Simulation summary

Si(100)-(2×1) with two H atoms per dimer, one at each end, Sn atom (in C6H18N3Sn; bonded to 3 N, and to Si of the surface) of the adsorbed product of the step Si-H* + Sn(NMe2)4 → Si-Sn(NMe2)3* + HNMe2, areal coverage of 0.85 per square nanometer by PBEsol ΔSCF on r2SCAN+rVV10 geometries (remark: not checked against measurements; the product may have lower forms) → core-level Sn 3d5/2 binding-energy shift (relative to Sn bonded to 4 N in gaseous Sn(NMe2)4) -1.30 eV
pristine NiSi(010) in the Pnma setting with b as the smallest lattice parameter, Sn atom (bonded to 4 Cl, and to Si of the surface) of intact adsorbed SnCl4, areal coverage of 0.89 per square nanometer by RPBE ΔSCF on r2SCAN+rVV10 geometries (remark: not checked against measurements; the thin slab distorts; the surface is metastable, as it has a lower form; partly dissociated, with a bond stretched by over 18%; at best metastable, as a reacted form is lower) → core-level Sn 3d5/2 binding-energy shift (relative to Sn bonded to 4 Cl in gaseous SnCl4, after adding the adsorbate-free surface's work function) -3.81 eV
rutile SnO2 (110) surface after fluorination (4.7 × 10¹⁴ terminal and 4.7 × 10¹⁴ bridging F atoms/cm²), surface Sn atom (bonded to 4 O and 2 F; 2.1 Å below the surface's top heavy atom; one of 6 alike) by HSE06 ΔSCF on r2SCAN+rVV10 geometries (remark: its lab check passed, but had no case like this) → core-level Sn 3d5/2 binding-energy shift (relative to the substrate's own line) 0.67 eV
gaseous tris(dimethylamido)(isopropyl)tin (Sn(iPr)(NMe2)3), Sn atom (bonded to 3 N and C), isolated molecule by RPBE ΔSCF on r2SCAN+rVV10 geometries → core-level Sn 3d5/2 binding-energy shift (relative to Sn bonded to 4 C in gaseous SnMe4) -0.01 eV